{"compound": "InGeSe", "space_group": "No. 166", "system": "p-type transport", "method": "HSE06 + spin-orbit coupling", "600 K Seebeck coefficient when doped to 1e+18 carriers per cubic centimeter [uV/K]": 476, "600 K Seebeck coefficient when doped to 1e+19 carriers per cubic centimeter [uV/K]": 282, "600 K Seebeck coefficient when doped to 1e+20 carriers per cubic centimeter [uV/K]": 116}
{"compound": "defect chalcopyrite CdGa2Te4", "space_group": "No. 82", "system": "n-type carriers", "method": "r2SCAN + spin-orbit coupling", "600 K Seebeck coefficient when doped to 1e+18 carriers per cubic centimeter [uV/K]": -587, "600 K Seebeck coefficient when doped to 1e+19 carriers per cubic centimeter [uV/K]": -391, "600 K Seebeck coefficient when doped to 1e+20 carriers per cubic centimeter [uV/K]": -212, "600 K Seebeck coefficient when doped to 1e+21 carriers per cubic centimeter [uV/K]": -89}
{"compound": "C6H6KNaO7", "space_group": "P-1", "system": "electrons", "method": "HSE06 + spin-orbit coupling", "remark": "The electrons are so heavy that they may hop rather than move in bands, which the calculation assumes", "600 K Seebeck coefficient when doped to 1e+18 carriers per cubic centimeter [uV/K]": -764, "600 K Seebeck coefficient when doped to 1e+19 carriers per cubic centimeter [uV/K]": -566, "600 K Seebeck coefficient when doped to 1e+20 carriers per cubic centimeter [uV/K]": -367, "600 K Seebeck coefficient when doped to 1e+21 carriers per cubic centimeter [uV/K]": -170}
{"compound": "Sr3SbBO3", "space_group": "P63/mmc", "system": "electrons", "method": "r2SCAN + spin-orbit coupling", "600 K Seebeck coefficient when doped to 1e+18 carriers per cubic centimeter [uV/K]": -683, "600 K Seebeck coefficient when doped to 1e+19 carriers per cubic centimeter [uV/K]": -485, "600 K Seebeck coefficient when doped to 1e+20 carriers per cubic centimeter [uV/K]": -291, "600 K Seebeck coefficient when doped to 1e+21 carriers per cubic centimeter [uV/K]": -126}
{"compound": "BiTa2O6F", "space_group": "Imma", "system": "electrons", "method": "r2SCAN + spin-orbit coupling", "600 K Seebeck coefficient when doped to 1e+18 carriers per cubic centimeter [uV/K]": -596, "600 K Seebeck coefficient when doped to 1e+19 carriers per cubic centimeter [uV/K]": -400, "600 K Seebeck coefficient when doped to 1e+20 carriers per cubic centimeter [uV/K]": -222, "600 K Seebeck coefficient when doped to 1e+21 carriers per cubic centimeter [uV/K]": -105}
{"compound": "Ag3(SeO4)F", "space_group": "No. 215", "system": "p-type transport", "method": "HSE06 + spin-orbit coupling", "600 K Seebeck coefficient when doped to 1e+18 carriers per cubic centimeter [uV/K]": 773, "600 K Seebeck coefficient when doped to 1e+19 carriers per cubic centimeter [uV/K]": 575, "600 K Seebeck coefficient when doped to 1e+20 carriers per cubic centimeter [uV/K]": 379, "600 K Seebeck coefficient when doped to 1e+21 carriers per cubic centimeter [uV/K]": 200}
{"compound": "InO", "space_group": "I4/mmm", "system": "holes", "method": "HSE06 + spin-orbit coupling", "600 K Seebeck coefficient when doped to 1e+18 carriers per cubic centimeter [uV/K]": 613, "600 K Seebeck coefficient when doped to 1e+19 carriers per cubic centimeter [uV/K]": 415, "600 K Seebeck coefficient when doped to 1e+20 carriers per cubic centimeter [uV/K]": 222, "600 K Seebeck coefficient when doped to 1e+21 carriers per cubic centimeter [uV/K]": 68}
{"compound": "Zn2VN3", "space_group": "No. 36", "system": "p-type transport", "method": "HSE06 + spin-orbit coupling", "600 K Seebeck coefficient when doped to 1e+18 carriers per cubic centimeter [uV/K]": 678, "600 K Seebeck coefficient when doped to 1e+19 carriers per cubic centimeter [uV/K]": 480, "600 K Seebeck coefficient when doped to 1e+20 carriers per cubic centimeter [uV/K]": 286, "600 K Seebeck coefficient when doped to 1e+21 carriers per cubic centimeter [uV/K]": 122}